Crystal	Space group	Case	Method	Remark	Result
Ag4In5	-	(100)-cut slab, about 10 Å thick	r²SCAN	doubtful	mean density of states in a window of roughly ±0.2 eV centred on E_F 0.362 states/eV per atom
Fe11Si5	Pm-3m, no. 221	Mn on the Fe site (next to 3 Fe and 5 Si), 1 in 22	GGA-PBEsol	-	mean density of states in a window of roughly ±0.4 eV centred on E_F 0.768 states/eV per atom; spin polarization near the Fermi level 38.61 %; cell spin magnetic moment 23.06 μ_B; maximum local spin moment 2.567 μ_B
Ge2Si5Sn5	P3m1, no. 156	P on the Si site (site 5 of 5), 1 in 15	HSE	-	mean density of states in a window of roughly ±0.4 eV centred on E_F 0.096 states/eV per atom
PbSe2Sn(101) surface	P4/nmm, no. 129	8.0 Å film	r²SCAN	-	ionisation energy 4.47 eV
AsIrZr(100) surface	Imm2, no. 44	6.2 Å film	r²SCAN	-	mean density of states in a window of roughly ±0.2 eV centred on E_F 0.421 states/eV per atom
Br12MoRb2W	R-3m, no. 166	-	HSEsol	-	net spin moment 0.12 Bohr magnetons per atom
tetragonal rutile vanadium(IV) oxide	-	Sn on the vanadium site, 1 in 8	MS-B86bl	-	mean density of states in a window of roughly ±0.4 eV centred on E_F 0.342 states/eV per atom; spin polarization near the Fermi level 99.72 %; cell spin magnetic moment 7 μ_B; maximum local spin moment 1.392 μ_B
FeBiO4	I41md	neutral Bi vacancy, 36-atom cell	r²SCAN	doubtful: the cells may be in different spin or electronic states, so their differences needn't come from the stated change	mean density of states in a window of roughly ±0.4 eV centred on E_F 0.148 states/eV per atom; spin polarization near the Fermi level 2.71 %; cell spin magnetic moment 20.06 μ_B; maximum local spin moment 3.152 μ_B